Calculated properties

Crystal	Space group	System	Theory	Remark	Result
amorphous In-Ga oxide (In:Ga = 3:1)	-	Ga atom (bonded to 4 O; 3.79 Å from the defect) at an O vacancy holding one H (charge +1; as H on metal; the missing O was bonded to 3 In and 1 Ga; nearest metals In at 2.1 Å, In at 2.4 Å, In at 2.5 Å, Ga at 3.2 Å and Ga at 3.4 Å)	HSE06 on r2SCAN geometries	such values missed their lab check; a learned potential made the glass; includes a lasting rearrangement of the glass	⁷¹Ga C_Q -10.0 MHz
4H-SiC	#186	vacancy–vacancy complex (VC–VC), 4H polytype, charge +1, spin 1/2, on the hexagonal site of C and the quasi-cubic site of C, about Cs symmetry, nucleus: C with 4 Si at 1.86 to 1.90 Å, 1.86 Å from the atom with the most spin, mean of 2 alike	DFT-HSE06	-	¹³C hyperfine A-tensor eigenvalue closest to zero 20.4 MHz; middle principal component of the carbon-13 HFC tensor (ordered by magnitude) 20.7 MHz; largest-magnitude principal component of the carbon-13 HFC tensor 37.0 MHz; core-polarization contribution to the ¹³C isotropic hyperfine coupling constant -5.33 MHz
the reaction Ru(CH2CHCHCH2)(PhEt)* → Ru(cyclo[C(CHCH3)CHCHCHCHCH])(CH2CHCHCH2)* + H* on Ru(10-11)	-	PhEt: ethylbenzene	optB88-vdW//rev-vdW-DF2	the same calculation in rev-vdW-DF2 missed its lab check; the barrier may be far too high, as the path may not begin at the reactant's lowest pose	activation energy from the adsorbed reactant 0.81 eV; energy of the activated complex relative to the reactant in the gas phase -4.03 eV
dissociative ionization of gaseous WF by electron impact to give W + F⁺ + 2 e⁻	-	-	ωB97M-V//ωB97X-D3(BJ)	not checked against measurements; a ground state's spin is unsure	0 K thermochemical threshold energy 22.89 eV
alpha-quartz SiO2	P3221	N on O's site next to P on Si's site, charge +1, spin 1/2, about C1 symmetry, nucleus: N with 1 P at 1.62 Å and 1 Si at 1.75 Å, part of the defect and with the most spin	DFT-HSE06	the sign means little, as η is near 1	¹⁴N quadrupole coupling constant e²qQ/h 5.20 MHz; quadrupolar asymmetry parameter ηQ 0.95
dissociative attachment of a free electron to an isolated NiCl molecule producing Ni and Cl⁻	-	-	B2GP-PLYP-D3(BJ)//ωB97X-D3(BJ)	not checked against measurements; the double hybrid and the other functionals disagree; spin-contaminated; an electronic state is unsure	0 K thermochemical threshold energy -0.68 eV
gas-phase reaction Hf(N(CH3)2)3Cp + SiH3NHSiH3 → Hf(N(SiH3)2)(N(CH3)2)2Cp + HN(CH3)2	-	second reactant: a molecular model of an imide bridge; surface modeled: silicon nitride	r2SCAN-D4//ωB97X-D3(BJ)	not checked against measurements	heat of reaction ΔH at 298 K -35.7 kJ mol⁻¹
amorphous form of Ga2O3	-	O atom (bonded to 3 Ga; 3.18 Å from the defect) at interstitial H (charge -1; as H on metal; nearest metals Ga at 1.6 Å, Ga at 2.2 Å, Ga at 2.5 Å, Ga at 2.6 Å and Ga at 3.2 Å)	DFT-r2SCAN	such values missed their lab check; a learned potential made the glass; usually not the lowest form at this charge; includes a lasting rearrangement of the glass	¹⁷O NMR quadrupolar coupling parameter C_Q 4.07 MHz; ηQ 0.70
Ba-doped SrTiO3 perovskite (4 Ba replacing Sr per 8 f.u.)	-	one quasi-random cell, (001) film clamped to the lattice of SrMoO3, space group Cc	r2SCAN+rVV10	not checked against measurements; for one orientation of the dopants	strain energy relative to the unstrained cell 0.7 meV per formula unit; mean of the two in-plane principal stresses (tension taken as positive) 0.4 GPa; biaxial strain (positive = tensile) 0.27 %
gaseous PO(OMe)2	-	name: dimethoxooxophosphorus	ωB97M-V//ωB97X-D3(BJ)	-	O 2p AO contribution to the excess-electron MO (optimized anion) 46 %; P 3p AO contribution to the excess-electron MO (optimized anion) 25 %; P 3s AO contribution to the excess-electron MO (optimized anion) 18 %; C 2p AO contribution to the excess-electron MO (optimized anion) 5 %; r_rms of the extra electron's orbital in the relaxed anion 1.7 Å
silicon-rich amorphous SiN:H containing 13 at.% hydrogen (modeled as Si52N56H16)	-	reaction Si-Si + HF → Si-F + H-Si of one molecule with one Si-Si bond, at one 2.34 Å bond picked as typical, with the attacked Si bonded to 3 N and 1 Si, and the leaving Si to 3 N and 1 Si at angles of 94°, 101° and 129° to the bond	r2SCAN on r2SCAN+rVV10 geometries	not checked against measurements; the glass is a bond-switching model	energy of the pre-reaction complex relative to the gas-phase molecule and the bare glass -0.17 eV
orthorhombic antipolar ZrO2 (space group No. 61, Pbca) containing aluminum on 6.25% of its cation sites and charge-balancing oxygen vacancies on 1.56% of its O sites	-	clamped to the polar phase's (111) plane at -1% biaxial strain, in its own lowest orientation, one quasi-random Zr30Al2O63 cell	r2SCAN+rVV10	not checked against measurements	computed energy band gap (counting any defect levels) 4.20 eV